crystal  space group  system  theory  result
triclinic Ti$_{2}$FeCoSi  P1  -  r²SCAN  net moment 0.32 μB/atom
cubic La$_{4}$CoC$_{3}$  Pm$\bar{3}$m  -  r²SCAN  net moment 0.37 μB/atom
tetragonal Mn$_{2}$Co$_{4}$SiAs  I4$_{1}$/amd  -  r²SCAN  shear modulus 107 GPa; Young's modulus 276 GPa
tetragonal MgFe$_{2}$Ni$_{3}$Sb$_{3}$  I$\bar{4}$m2  -  r²SCAN  shear modulus 53 GPa; Young's modulus 137 GPa
monoclinic InMo$_{2}$O$_{6}$  C2/m  -  r²SCAN  density 6.34 g/cm³; cohesive energy 5.44 eV/atom; states at Fermi level 0.244 per eV per atom
monoclinic RaRhCuH$_{6}$  C2/m  -  r²SCAN  energy of formation -0.37 eV/atom
(11$\bar{1}$) monoclinic Co$_{6}$Al$_{19}$ surface  C2/m  without spin polarization  r²SCAN  surface energy 1.48 J/m2
monoclinic ScRu$_{3}$Ge  P2$_{1}$/m  -  r²SCAN  density 9.26 g/cm³; energy above competing phases 254 meV/atom; cohesive energy 5.62 eV/atom; states at Fermi level 0.84 per eV per atom
tetragonal Co$_{2}$Ga$_{3}$  P4/mmm  -  r²SCAN  net moment 0.00 μB/atom
orthorhombic Y$_{2}$Zr$_{2}$O$_{2}$N$_{2}$I$_{3}$F  Pmmn  -  an optimally tuned hybrid (PBE-based)  tuned share of exact exchange at short range 44.7 %; spread of the Wannier function that it's tuned on 2.38 Å²
hexagonal Ag$_{2}$AlSn$_{3}$Ge$_{3}$  P6$_{3}$/mmc  -  r²SCAN  net moment 0.00 μB/atom
Au2GeP2  I41md  -  r²SCAN  shear modulus 19 GPa; Young's modulus 53 GPa
inverse spinel copper cobaltite  Imma  -  r²SCAN+U  shear modulus 76 GPa; Young's modulus 204 GPa
Cu2PSe4F  C2/m  -  r²SCAN+rVV10  energy of formation -0.53 eV/atom
(10$\bar{1}$0) hexagonal GaTi$_{4}$N$_{3}$ surface  P6$_{3}$/mmc  -  r²SCAN  work function 3.36 eV
ScCr2As2  P4/nmm  -  r²SCAN+rVV10  volume 17.4 Å³/atom